Calculations on ScFe₆Sn₆ (P6/mmm) with r²SCAN+DMFT at 600 K with a fixed double counting yield a smaller of the magnetic-ion shares of the valence and conduction band edge states in DMFT, taken as 0 when no gap exists or a wide band sets it of 0.00 %.
With PBEsol+DMFT at 600 K with J = 0.1 eV, we obtain for cubic BaMoO₃ (j: 0.1, double counting: following, bands: pbesol, kelvin: 600) a smaller of the magnetic-ion shares of the valence and conduction band edge states in DMFT, taken as 0 when no gap exists or a wide band sets it of 0.00 %.
With r²SCAN+DMFT at 600 K with a fixed double counting, we obtain for MoMnPt₆ (P4/mmm) a smaller of the magnetic-ion shares of the valence and conduction band edge states in DMFT, taken as 0 when no gap exists or a wide band sets it of 0.00 % and a mean persistent Mn moment (DMFT) of 4.08 μ_B.
Calculations on CaNiGeN (P4/nmm) (double counting: fixed, bands: r2scan, kelvin: 600) with r²SCAN+DMFT at 600 K with a fixed double counting yield a smaller of the magnetic-ion shares of the valence and conduction band edge states in DMFT, taken as 0 when no gap exists or a wide band sets it of 0.00 %.